Computed values

When the (100) surface of RhCuSe4 [P2/m] (4.8 Å film) is calculated with r²SCAN, the mean NN distance is 2.429 Å, the film thickness t from the outermost nuclear positions is 2.672 Å and the minimum atomic pair distance r_min is 2.405 Å.

When a (10-10)-oriented hexagonal Sc3ZnAl3Si2 surface [P-62m] (slab thickness = 5.8 Å) is calculated with r²SCAN, the mean NN distance is 2.612 Å, the film thickness t from the outermost nuclear positions is 4.579 Å and the minimum atomic pair distance r_min is 2.542 Å.

We ran r²SCAN on a (100)-oriented tetragonal Al2BP2As surface [I-4m2] (slab thickness = 7.3 Å) and found that its mean NN distance is 2.181 Å, its film thickness t from the outermost nuclear positions is 6.010 Å and its minimum atomic pair distance r_min is 1.927 Å.

We ran GGA-PBEsol on a (100)-oriented slab of Mn2Hg5 (approximately 10 Å thick, with Ag on the outermost Hg sites) and found that its mean NN distance is 2.781 Å, its distance between the outermost atomic planes is 8.582 Å and its nearest-neighbour separation between a substitutional atom and the host film is 2.697 Å.